Calculated properties

formula & case & functional & remark & optical permittivity perpendicular to c & optical permittivity along c \\
\hline
wurtzite GaN alloyed with Zn and Zr at 8.33% and 8.33% of the cation sites, respectively & (0001) film, equibiaxial strain +2%, one SQS realization, cell contents Ga$_{40}$Zn$_{4}$Zr$_{4}$N$_{48}$ & DFT-PBEsol & the same calculation in r2SCAN+rVV10 missed its lab check & 6.46 & 6.62 \\
wurtzite ZnO with 8.33% Cd on the cation sublattice & (0001) film, equibiaxial strain +2%, one SQS realization, cell contents Zn$_{44}$Cd$_{4}$O$_{48}$ & DFT-PBEsol & the same calculation in r2SCAN+rVV10 missed its lab check; the gap is narrow, which makes responses unsure & 5.70 & 5.60 \\
wurtzite AlN with Be on 4.17% of the cation sites and Ti on 4.17% of the cation sites & stress-free, one quasi-random Al44Be2Ti2N48 cell & DFT-r2SCAN & the same calculation in r2SCAN+rVV10 missed its lab check & 4.36 & 4.60 \\
wurtzite GaN with Ca on 16.7% of the cation sites and Zr on 16.7% of the cation sites & (0001) film at 0% biaxial strain, one quasi-random Ga32Ca8Zr8N48 cell & DFT (LDA) & the same calculation in r2SCAN+rVV10 missed its lab check & 6.43 & 6.55 \\